Calculated properties

Formula; Symmetry; System; Method; Computed band gap [eV]; experiment
ordered Sn0.25Si0.75; Pmmn, orthorhombic; -2.25% (010) biaxial strain, out-of-plane dimension fixed; HSE06 hybrid DFT; 0.63; -
ordered PbS0.6Se0.4; R-3m, rhombohedral; -; optB88-vdW; 0.53; -
cadmium oxide; Fm-3m, cubic; -; N12-SX; 0.88; optical gap 2.1 eV (mostly optical values, may exceed electronic gap)
Ni9InSb2; P-3m1, trigonal; -; rVV10; 0.00; -